HSE06+D3(BJ) predicts that ordered In2S0.5SeTe1.5 (No. 8) has a density of states within about 0.4 eV of the Fermi energy of 0.061 states/eV per atom.